First-principles data

At the GAM level, ordered In₀.₇₅Al₀.₂₅As₀.₅Sb₀.₅ [P3m1] (-1% uniaxial strain along [0001]) shows a wavenumber of the lowest-lying optical phonon at the Brillouin zone centre (negative if imaginary) of 31.35 1/cm.
According to HSE06 hybrid DFT, Sc₄C₂SbP [P6̄m2] has a wavenumber of the lowest-lying optical phonon at the Brillouin zone centre (negative if imaginary) of 72.62 1/cm.
According to HSEsol, cubic ReO₃ [Pm3̄m] (at 6 GPa) has a wavenumber of the lowest-lying optical phonon at the Brillouin zone centre (negative if imaginary) of 395.1 1/cm.
According to GAM, PtNi [R-3m] has a wavenumber of the lowest-lying optical phonon at the Brillouin zone centre (negative if imaginary) of 130.6 1/cm.
At the r2SCAN meta-GGA level, Ag₅Al [P4/mmm] (at 1.5 GPa) shows a wavenumber of the lowest-lying optical phonon at the Brillouin zone centre (negative if imaginary) of 57.18 1/cm.
At the HSE06 hybrid DFT level, CaNi₂InZn₂ [P3̄m1] (on the lattice of CaNi2AgZn2) shows a wavenumber of the lowest-lying optical phonon at the Brillouin zone centre (negative if imaginary) of 97.81 1/cm.
At the DFT-LDA level, K2NiF4-type Rb₂ZnF₄ shows a wavenumber of the lowest-lying optical phonon at the Brillouin zone centre (negative if imaginary) of 81.18 1/cm.
At the PET-OMat-S (machine-learned potential) level, Y₃InN [Pm3̄m] (+2.25% biaxial strain in the (001) plane) shows a wavenumber of the lowest-lying optical phonon at the Brillouin zone centre (negative if imaginary) of 99.71 1/cm.